* rhombohedral Hf6ON in R-3, temperature: 1000, mass of: Hf, mass: 16.0: Boltzmann equation in r²SCAN, with Hf's mass set to 16 (remark: without scattering by electrons; metallic, and in good metals electrons carry most of the heat; the lattice part leaves out scattering by electrons, so may be too high) r2SCAN Boltzmann-transport lattice thermal conductivity κ_lat at 1000 K, averaged over x, y and z, with the mass of one element artificially changed 8.75 W/m·K, largest eigenvalue of κ_lat (r2SCAN, phonon BTE, T = 1000 K, one element's mass altered) 9.74 W/m·K, lowest directional κ_L at 1000 K (r2SCAN, phonon BTE, mass of one element altered) 8.26 W/m·K, κ_L,max/κ_L,min at 1000 K (r²SCAN, BTE, mass of one element modified) 1.18, mean phonon thermal conductivity of the isotopically pure crystal at 1000 K from the Boltzmann transport equation in r2SCAN, with the mass of one element altered 8.78 W/m·K, r2SCAN phonon thermal conductivity in the a direction at 1000 K from Boltzmann transport theory with one element's mass artificially altered 8.26 W/m·K